Simulation summary

## Sc2Te3 [C2/m], electrons as charge carriers
r²SCAN with spin–orbit coupling results
remark: The undoped crystal's own electrons and holes change the coefficient by 10 μV/K or more up to 10²⁰ per cm³ at 300 K, up to 10²⁰ at 600 K and up to 10²⁰ at 900 K, and the second set's often at heavier doping and lower temperature too. Those values hang on the overlap, and on giving electrons and holes the same relaxation time. r2SCAN can close a real gap. HSE06 gives these bands a gap of 0.22 eV
thermopower at 600 K for a doping level of 1e+18 cm⁻³: -18 μV K⁻¹
thermopower at 600 K for a doping level of 1e+19 cm⁻³: -34 μV K⁻¹
thermopower at 600 K for a doping level of 1e+20 cm⁻³: -122 μV K⁻¹
thermopower at 600 K for a doping level of 1e+21 cm⁻³: -61 μV K⁻¹

## EuI2 [Pnma]
r²SCAN+rVV10 results
absolute value of the spin moment μ_S at the Eu site (SOC included): 6.91 μ_B
total spin magnetization with SOC: 6.98 μB per formula unit

## NiLiRb5Si2O8 [C2/c]
r²SCAN+U results
1D u_rms(Rb) at 298 K: 0.151 angstrom
1D u_rms(Li) at 298 K: 0.124 angstrom
1D u_rms(Ni) at 298 K: 0.102 angstrom
1D u_rms(Si) at 298 K: 0.101 angstrom
1D u_rms(O) at 298 K: 0.125 angstrom

## MoZrGaO6 [P42nm]
r²SCAN+U and HSE06 results
remark: signs depend on the cell's orientation
piezoelectric charge coefficient d15: -29.1 pC/N
piezoelectric charge coefficient d31: -1.1 pC/N
piezoelectric charge coefficient d33: 3.3 pC/N